Computed values

Ir1 Rh2 S6 Te3 in No. 12; SCAN+rVV10 (remark: doubtful: it includes the strain energy of another functional's geometry); energy of mixing from RhTeS2 and IrTeS2 in the R-3m structure: 0.666 meV/atom